DFT results

Calculations on a palladium substitutional on hafnium (Pd(Hf)) in monoclinic hafnia (charge +1, spin 1/2, about C1 symmetry, nucleus: O with 3 Hf at 2.03 to 2.16 Å, 2.94 Å from the atom with the most spin) with HSE06 yield a smallest-magnitude principal value of the ¹⁷O hyperfine tensor of 0.53 MHz, a ¹⁷O HFC principal value A_ii (second largest in magnitude) of 0.81 MHz, a largest-magnitude principal value of the ¹⁷O hyperfine tensor of -13.9 MHz and a core-polarisation term of the isotropic ¹⁷O HFCC of 3.97 MHz. Calculations on a lead substitutional on aluminum (Pb(Al)) in α-aluminum oxide (charge 0, spin 1/2, about C3 symmetry, nucleus: O with 3 Al at 1.81 to 1.94 Å and 1 Pb at 2.10 Å, 2.1 Å from the atom with the most spin, mean of 3 alike) with HSE06 yield a smallest-magnitude principal value of the ¹⁷O hyperfine tensor of -64.7 MHz, a ¹⁷O HFC principal value A_ii (second largest in magnitude) of -64.8 MHz, a largest-magnitude principal value of the ¹⁷O hyperfine tensor of -148 MHz and a core-polarisation term of the isotropic ¹⁷O HFCC of 22.2 MHz. With HSE06, we obtain for a complex of a nitrogen substitutional on oxygen and a vacancy on the oxygen sublattice (N(O)–V(O)) in cubic yttria (charge 0, spin 1/2, about C1 symmetry, nucleus: O with 4 Y at 2.22 to 2.35 Å, 2.22 Å from the atom with the most spin) a smallest-magnitude principal value of the ¹⁷O hyperfine tensor of -9.56 MHz, a ¹⁷O HFC principal value A_ii (second largest in magnitude) of -10.1 MHz, a largest-magnitude principal value of the ¹⁷O hyperfine tensor of -19.2 MHz and a core-polarisation term of the isotropic ¹⁷O HFCC of 2.20 MHz. Calculations on a complex of a carbon substitutional on oxygen and a germanium substitutional on zirconium (C(O)–Ge(Zr)) in m-zirconium dioxide (charge +1, spin 1/2, on the O site with 4 Zr at a mean 2.21 Å, about C1 symmetry, nucleus: O with 3 Zr at 2.01 to 2.16 Å, 3.11 Å from the atom with the most spin) with HSE06 (remark: this charge is never the stable one) yield a smallest-magnitude principal value of the ¹⁷O hyperfine tensor of -1.37 MHz, a ¹⁷O HFC principal value A_ii (second largest in magnitude) of -1.47 MHz, a largest-magnitude principal value of the ¹⁷O hyperfine tensor of -8.16 MHz and a core-polarisation term of the isotropic ¹⁷O HFCC of 1.65 MHz. With HSE06, we obtain for a complex of an aluminum substitutional on titanium and a vacancy on the oxygen sublattice (Al(Ti)–V(O)) in tetragonal STO (I4/mcm) (charge +2, spin 1/2, on the O site with 4 Sr and 2 Ti at a mean 2.49 Å, about C1 symmetry, nucleus: O with 2 Ti at 1.93 to 2.00 Å and 3 Sr at 2.60 to 2.81 Å, 2.89 Å from the atom with the most spin, mean of 2 alike) (remark: some of the distortion may be the host's own) a smallest-magnitude principal value of the ¹⁷O hyperfine tensor of -0.80 MHz, a ¹⁷O HFC principal value A_ii (second largest in magnitude) of -0.81 MHz, a largest-magnitude principal value of the ¹⁷O hyperfine tensor of -12.6 MHz and a core-polarisation term of the isotropic ¹⁷O HFCC of 3.31 MHz. With HSE06, we obtain for a complex of a silver substitutional on zinc and a fluorine substitutional on oxygen (Ag(Zn)–F(O)) in zinc oxide (charge +1, spin 1/2, about Cs symmetry, nucleus: O with 3 Zn at 1.94 to 1.99 Å and 1 Ag at 2.05 Å, 2.05 Å from the atom with the most spin, mean of 2 alike) a smallest-magnitude principal value of the ¹⁷O hyperfine tensor of 3.84 MHz, a ¹⁷O HFC principal value A_ii (second largest in magnitude) of 4.20 MHz, a largest-magnitude principal value of the ¹⁷O hyperfine tensor of -65.9 MHz and a core-polarisation term of the isotropic ¹⁷O HFCC of 19.8 MHz. Calculations on a chromium substitutional on hafnium (Cr(Hf)) in HZO (Pc) (polar orthorhombic phase, Hf and Zr in alternate (001) planes, charge -2, spin 2, about C1 symmetry, nucleus: O with 1 Hf at 2.04 Å and 2 Zr at 2.04 to 2.14 Å, 2.66 Å from the atom with the most spin) with HSE06 yield a smallest-magnitude principal value of the ¹⁷O hyperfine tensor of -4.63 MHz, a ¹⁷O HFC principal value A_ii (second largest in magnitude) of -4.66 MHz, a largest-magnitude principal value of the ¹⁷O hyperfine tensor of -7.08 MHz and a core-polarisation term of the isotropic ¹⁷O HFCC of 0.24 MHz. Calculations on a complex of interstitial oxygen and interstitial oxygen (O(i)–O(i)) in hexagonal lanthana (charge -1, spin 1/2, about C1 symmetry, nucleus: O with 1 O at 1.44 Å and 4 La at 2.47 to 3.11 Å, part of the defect, 4.31 Å from the atom with the most spin) with HSE06 (remark: this charge is never the stable one) yield a smallest-magnitude principal value of the ¹⁷O hyperfine tensor of 0.16 MHz, a ¹⁷O HFC principal value A_ii (second largest in magnitude) of -0.23 MHz, a largest-magnitude principal value of the ¹⁷O hyperfine tensor of -0.50 MHz and a core-polarisation term of the isotropic ¹⁷O HFCC of 0.13 MHz.